Calculated properties

Formula & Space group & System & Theory & Remark & Result \\
\hline
ordered Si₀.₅Ge₀.₅O₂ & Cmmm & -2.25% (001) biaxial strain & DFT (PBEsol) & - & energy relative to the unstrained structure 13.83 meV atom⁻¹; average of the two in-plane principal stresses (tension taken as positive) -11.46 GPa \\
ordered Mg₀.₂₅Cd₀.₂₅Zn₀.₅O & Amm2 & under uniaxial strain of +1% in the [100] direction & MACE-MPA-0 (machine-learned potential) & - & energy relative to the unstrained structure 0.419 meV atom⁻¹; uniaxial normal stress (compression negative) 0.956 GPa \\
Au1 Cu1 Li4 Sb2 & R3m & +3% (0001) biaxial strain & PET-OMat-S (machine-learned potential) & - & energy relative to the unstrained structure 11.24 meV atom⁻¹; average of the two in-plane principal stresses (tension taken as positive) 3.303 GPa \\
ordered W₀.₅Mo₀.₅S₀.₅Te₁.₅ & P3m1 & under uniaxial strain of -1.2% in the [11̄00] direction & rVV10 & - & energy relative to the unstrained structure 1.455 meV atom⁻¹; uniaxial normal stress (compression negative) -1.602 GPa \\
In1 N2 Y1 & P4/nmm & under uniaxial strain of +0.8% in the [110] direction & PET-MAD-S 1.6+D3(BJ) (machine-learned potential) & - & energy relative to the unstrained structure 0.644 meV atom⁻¹; uniaxial normal stress (compression negative) 1.853 GPa \\
C1 Cr1 Te1 & Pmn2₁ & -1% (010) biaxial strain & MACE-MPA-0 (machine-learned potential) & doubtful: it relaxed to a cell whose proportions differ from the given one's by over 8% & energy relative to the unstrained structure 1.102 meV atom⁻¹; average of the two in-plane principal stresses (tension taken as positive) -1.183 GPa \\
Cl3 P1 Sc2 & P4/mmm & under uniaxial strain of -1.5% in the [110] direction & PET-MAD-S 1.6 (machine-learned potential) & - & energy relative to the unstrained structure 1.818 meV atom⁻¹; uniaxial normal stress (compression negative) -1.710 GPa \\
Pb1 S3 Zr1 & Pnma & -1.2% (010) biaxial strain & PET-OMAD-S (machine-learned potential) & - & energy relative to the unstrained structure 1.385 meV atom⁻¹; average of the two in-plane principal stresses (tension taken as positive) -0.815 GPa \\
SrCaZrTiO6 & P-42c & +2% uniaxial strain along [001] & rigid-ion Morse (force field) & - & energy relative to the unstrained structure 4.651 meV atom⁻¹; uniaxial normal stress (compression negative) 5.668 GPa \\
tungsten trisulphide & Pm3̄m & +4.5% (001) biaxial strain & optB88-vdW & doubtful & energy relative to the unstrained structure 63.84 meV atom⁻¹ \\
ordered Ga₀.₇₅Al₀.₂₅As & Pm & +1% (001) biaxial strain & DFT (PBEsol) & - & energy relative to the unstrained structure 2.244 meV atom⁻¹; average of the two in-plane principal stresses (tension taken as positive) 1.576 GPa \\
Mo2Re2ZnAl & Cm & +3.6% biaxial strain in the (100) plane, other dimensions held & PET-OMAD-S (machine-learned potential) & - & energy relative to the unstrained structure 55.08 meV atom⁻¹; average of the two in-plane principal stresses (tension taken as positive) 15.65 GPa \\